gas-phase reaction Si(CH3)3(N(CH3)2) + B(OH)(OSiH3)2 → Si(CH3)3(OB(OSiH3)2) + HN(CH3)2, second reactant: a molecular model of boron's hydroxyl; surface modeled: silica | PBE0-D3(BJ)//ωB97X-D3(BJ) (remark: not checked against measurements; part of the path wasn't followed, so the barrier may be higher) | activation enthalpy at 298 K (from separated reactants, singlet path): 37.8 kJ/mol
SiH-covered Si-terminated IrSi(011) (cell axes b < a < c), slab cell with a surface area of 1.57 nm² | rev-vdW-DF2 | work function (0.6 per nm²): 4.84 eV | mean Bader charge per adsorbate (0.6 per nm²): 0.69 e | work function (2.5 per nm²): 4.59 eV | mean Bader charge per adsorbate (2.5 per nm²): 0.59 e | work function (5.7 per nm²): 4.35 eV | mean Bader charge per adsorbate (5.7 per nm²): 0.47 e
AlI3* + CoCl2* -> AlClI3* + CoCl* on Al/Co-terminated CoAl (110) | optB88-vdW//rev-vdW-DF2 (remark: this method puts whole depositions too far uphill; an adsorbate has partly split; the program warned about an electronic state) | reaction energy (each species adsorbed separately): 0.36 eV
Cu_4 on ML 1T-HfS2, unreacted adsorbed state | r²SCAN+rVV10 (remark: this method missed its lab check; the flat form isn't level) | energy of the heaped or upright form less the flat-lying form: -0.49 eV
zinc-blende SiGe (space group F-43m), vacancy of Si, an ordered alloy, charge -3, spin 1/2, about C2v symmetry, nucleus: Ge with 3 Si at 2.43 to 2.47 Å, with the most spin, mean of 2 alike | DD-PBE0 on HSE06 geometries | net spin on the atom (in its Voronoi cell): 0.172 electrons
HNMe2 adsorbed on Si(111), with one H on each top Si atom, molecularly adsorbed at 0.87 per nm² | RPA+rSE@PBEsol//r²SCAN+rVV10 (remark: not checked against measurements) | adsorption energy (negative if bound): -0.28 eV
cyclo[CH2CH2CH2CHCH] adsorbed on Ru/Si-terminated CsCl-type RuSi(110) | rev-vdW-DF2 | shortest bond from adsorbate C to surface Ru: 2.34 Å | longest C-C bond length within the adsorbate: 1.53 Å
LaOs2B2 (space group Fddd), r2SCAN-relaxed structure, a < b < c | LAK + Boltzmann transport with a constant mean free path (remark: not checked against measurements) | transverse orbital magnetoresistance Δρ/ρ (averaged over three axes, with field times mean free path at 100 T nm): 1.5 % | transverse orbital magnetoresistance Δρ/ρ (averaged over three axes, with field times mean free path at 1000 T nm): 39 % | longitudinal orbital magnetoresistance Δρ/ρ (averaged over three axes, with field times mean free path at 100 T nm): 0.46 % | longitudinal orbital magnetoresistance Δρ/ρ (averaged over three axes, with field times mean free path at 1000 T nm): 9.2 %
gas-phase dissociative electron attachment e⁻ + GeMe(SiH3) → Ge(SiH3) + CH3⁻ | CCSD(T)//ωB97X-D3(BJ) (remark: not checked against measurements) | thermochemical threshold energy at 0 K: 2.60 eV
gas-phase reaction BH2F → BHF + H | ωB97M-V//PBE0-D3(BJ) (remark: not checked against measurements) | bond dissociation enthalpy at 298 K: 441.2 kJ/mol | Gibbs energy of reaction at 298 K and 1 bar: 405 kJ/mol | Gibbs energy of reaction at 500 K and 1 bar: 380 kJ/mol | Gibbs energy of reaction at 700 K and 1 bar: 354 kJ/mol
3rd TS for V-O cleavage with HF2⁻(aq) as the etching species and the VO(OH)2-OVO(OH)2 cluster standing in for V2O5, 3 further explicit waters, etchant at 1 mol/L, a path on which the metal first binds the new group; at this point: V-O breaks | B3LYP-D4/C-PCM | V-O distance (bond to the leaving group): 2.560 Å | magnitude of the imaginary frequency: 90 cm-1
the reaction Rh(CH2CHCH2)3* + H* → Rh(CH2CHCH2)2* + CH3CHCH2* on Rh(211) | harmonic transition-state theory on r²SCAN+rVV10//rev-vdW-DF2 (remark: the same calculation in rev-vdW-DF2 missed its lab check on barriers; the saddle is only one stage's, and another may be higher; DFT didn't follow the whole path; the slab's lower magnetic state isn't used) | log10 of the forward rate constant in s⁻¹ (200 °C, per site at unit coverages): 0.0 | log10 of the forward rate constant in s⁻¹ (300 °C, per site at unit coverages): 2.2 | log10 of the forward rate constant in s⁻¹ (400 °C, per site at unit coverages): 3.7 | log10 of the backward rate constant in s⁻¹ (300 °C, per site at unit coverages): -4.4
As in place of one Co atom 0.7 Å below the Si-terminated CoSi2(111) surface, As relaxes off the site | rev-vdW-DF2 | height of As above the clean surface's top atoms: 1.30 Å | displacement of As from the lattice site: 1.99 Å | distance from As to the nearest Si: 2.49 Å | Bader charge of As: -0.42 e | largest displacement of a host atom: 0.05 Å
TiAlN2 (space group I4_1/amd), neutral nitrogen vacancy (V(N)), alloy with ordered site occupancies | PBEsol on r²SCAN geometries (remark: not checked against measurements) | formation energy (against N2): 3.79 eV
wurtzite Zn0.67Mg0.33O with Ga on 12.5% of the cation sites and compensating vacancies on 6.25% of the cation sites, stress-free, one quasi-random Zn23Mg16Ga6O48 cell | DFT-LDA (remark: not checked against measurements) | longitudinal sound speed along c at open circuit: 6.12 km/s
the reaction SiF4* → SiF3* + F* on Mo(110) | rev-vdW-DF2 (remark: this method missed its lab check; the saddle is mainly another motion than the bond's breaking) | activation barrier from the adsorbed reactant: 0.16 eV | energy of the transition state relative to the gas-phase reactant: -0.06 eV
self-trapped holes (a peroxide at charge +2) in amorphous In-Ga-Zn oxide (In:Ga:Zn = 3:2:1), Fermi level at the conduction band minimum, against the perfect film | HISS (remark: a learned potential made the glass; not checked against measurements, and a related check on crystals missed) | standard deviation over sites at the top of the valence band of the formation energy (charge +2): 0.41 eV
gas-phase electron-impact dissociative ionization CoF2(NH2) + e⁻ → F⁺ + CoF(NH2) + 2e⁻ | r²SCAN-D4//ωB97X-D3(BJ) (remark: not checked against measurements; an electronic state is unsure) | thermochemical threshold energy at 0 K: 21.40 eV
clean Cu(111) vs. amorphous SiO2 with 4.1 OH/nm², initial uptake of HfCl4 after the inhibitor methanesulfonic acid (100 Pa; a layer with a one-molecule gap in each cell wherever it stays), precursor pressure at the surface 10 Pa | transition-state theory on optB88-vdW//r²SCAN+rVV10 (no better than guessing on published processes) (remark: r2SCAN+rVV10 missed its lab check on sticking probabilities; first steps on ideal surfaces, not a film's selectivity; one patch of a glass that a learned potential made; the slab has a lower form; this approach missed its lab check on selectivity; uptake on Cu(111) is rough; uptake on SiO2 may be too low) | log10 of the uptake rate on Cu(111) over that on SiO2 (150 °C): 0.3 | log10 of the uptake rate on Cu(111) over that on SiO2 (250 °C): 0.9
RuAl (space group Pm-3m), under [100] uniaxial tensile stress | r2SCAN meta-GGA | true tensile stress (at 1% tensile strain): 2.36 GPa | true tensile stress (at 2.5% tensile strain): 5.71 GPa | true tensile stress (at 5% tensile strain): 10.8 GPa | true tensile stress (at 7.5% tensile strain): 15.3 GPa | true tensile stress (at 10% tensile strain): 19.3 GPa | true tensile stress (at 12.5% tensile strain): 22.8 GPa
α-Al2O3, diffusion of interstitial potassium, path: the lowest for long-range travel within one plane, charge +1 | r2SCAN meta-GGA (remark: a rival form or path lies close; not checked against measurements) | migration volume (positive if pressure raises the barrier): -1.2 Å³ | slope of the migration barrier with tensile biaxial strain in the (001) plane: 189 meV/% | slope of the migration barrier with tensile strain under uniaxial stress along [100] (minimum over orientations): -14 meV/% | slope of the migration barrier with tensile strain under uniaxial stress along [100] (maximum over orientations): 117 meV/%
amorphous oxide with a metal composition of In:Ga:Zn = 4:2:3, Zn atom (bonded to 4 O at 1.89 to 2.10 Å), sample 3, generated by quenching, no defect introduced | HSE06 on r²SCAN geometries (remark: such values missed their lab check; a learned potential made the glass) | quadrupole coupling C_Q of ⁶⁷Zn: -26.8 MHz
amorphous oxide with a metal composition of In:Ga:Zn = 1:3:2, O atom (bonded to 1 In, 1 Ga and 2 Zn; 2.53 Å from the defect) at an O vacancy (charge 0; the missing O was bonded to 1 In and 2 Ga; nearest metals Ga at 1.5 Å, Ga at 1.6 Å, In at 2.7 Å, Zn at 3.3 Å and In at 3.5 Å) | r2SCAN meta-GGA (remark: such values missed their lab check; a learned potential made the glass) | quadrupole coupling C_Q of ¹⁷O: 2.40 MHz | field-gradient asymmetry η: 0.50
diamond-cubic Ge (space group Fd-3m), vacancy of Ge next to interstitial O, at the measured lattice, charge -1, spin 1/2, about Cs symmetry, nucleus: Ge with 4 Ge at 2.47 to 2.55 Å, 2.55 Å from the atom with the most spin | r²SCAN on HSE06 geometries (remark: probably depends on the cell's size; sensitive to the k-mesh) | net spin on the atom (in its Voronoi cell): 0.048 electrons
WOCl2_ads on tungsten (110) | detailed balance with unit sticking on rev-vdW-DF2 (remark: this method missed its lab check on binding energies; some starts fell apart, so it may be short-lived) | log10 of the desorption rate constant in s⁻¹ (200 °C): -36.0 | log10 of the desorption rate constant in s⁻¹ (300 °C): -26.5 | log10 of the desorption rate constant in s⁻¹ (400 °C): -19.9
non-crystalline TiO2 with 4.1 surface OH groups per square nanometer, reaction O-H* + MoCl5 → O-MoCl4* + HCl at a full inhibitor layer of bis(dimethylamino)dimethylsilane (bound by SiMe2(NMe2)2 + H* → SiC4H12N* + C2H7N; 2.0 per nm²), less one molecule per cell,, 10 Pa gas pressure, 1.46 nm² cell | transition-state theory on HSE06-D3(BJ)//r²SCAN+rVV10 (remark: not checked against measurements; one patch of a glass that a learned potential made; with estimated vibrations) | log10 of the net rate per site in s⁻¹, ignoring competing reactions (250 °C): 3.1 | log10 of the net rate per site in s⁻¹, ignoring competing reactions (400 °C): 3.7 | log10 of the net rate per site in s⁻¹, ignoring competing reactions (550 °C): 3.1
freestanding HfO2 membrane with (111) faces and 5 cation layers, derived from the polar oIII polymorph (Pca2_1), polar axis along c, 4 HF adsorbed on each surface per 45 Å² cell | LDA on r²SCAN+rVV10 geometries (remark: not checked against measurements; includes the effect of the field from its faces' net charge) | excess energy per surface area (mean of both faces, relative to the crystal and free HF at 0 K): -1.043 J/m² | energy relative to the bulk monoclinic (P21/c) phase and free HF at 0 K: -243.7 meV per cation | energy change from the bare film (per HF taken up, negative if favorable): -1.900 eV
α-cristobalite SiO2(101) slab with single (Q3) silanols at a coverage of 4.9 nm⁻², C atom (in C10H29N4Ta; bonded to 3 H and C; one of 3 alike) of reacted Ta(NtBu)(NMe2)3 (turned into C10H29N4Ta (with H2 from the slab, on O)), adsorption density 0.61 nm⁻² | HSE06 ΔSCF on r²SCAN+rVV10 geometries (remark: not checked against measurements; other products may be lower) | core-level C 1s binding-energy shift (relative to C bonded to 3 H and C in gaseous Ta(NtBu)(NMe2)3): 0.67 eV
an O vacancy in amorphous In-Ga-Zn oxide (In:Ga:Zn = 2:1:1), Fermi level at the conduction band minimum, against ½O2 | r2SCAN meta-GGA (remark: a learned potential made the glass; not checked against measurements) | standard deviation over samples of the lowest formation energy plus long-range migration barrier (charge +2): 0.21 eV
ionization equilibrium [VO2(C2H4O2)(H2O)3]⁺ ⇌ H⁺ + [VO(C2H3O2)(OH)2(H2O)] + H2O in aqueous media, ligand, in any protonation state: acetate | DLPNO-CCSD(T)/CBS//B3LYP-D4 plus ωB97M-V/SMD solvation with no outer waters and a literature proton hydration energy (remark: the same calculation in ωB97M-V/SMD missed its lab check; the method's mean absolute error on like measurements is 4.4 log units) | pKa at 25 °C: -0.3
InAs, magnesium in an interstitial position (Mg(i)) | HSE06 + a hydrogenic model with r²SCAN's band mass (remark: a lower state may be missing; spin-orbit coupling matters here, and is left out; this method missed its lab check) | transition level above valence band (+2/+1): 0.42 eV | transition level below conduction band (+2/+1): 0.01 eV | transition level above valence band (+1/0): 0.43 eV | transition level below conduction band (+1/0): 0.00 eV
dissociation of adsorbed SiH3SiH2SiH2 into adsorbed SiH3SiH2 and SiH2 on the Si-terminated (112) surface of tetragonal WSi2 | harmonic transition-state theory on r²SCAN+rVV10//rev-vdW-DF2 (remark: the same calculation in rev-vdW-DF2 missed its lab check on barriers) | log10 of the forward rate constant in s⁻¹ (200 °C): 5.5 | log10 of the forward rate constant in s⁻¹ (300 °C): 6.8 | log10 of the forward rate constant in s⁻¹ (400 °C): 7.7 | log10 of the backward rate constant in s⁻¹ (300 °C, per site at unit coverages): 0.8